* Co₂O₅Sb₂ (No. 92): r2SCAN+U+rVV10 magnetization M 0.00 Bohr magnetons per atom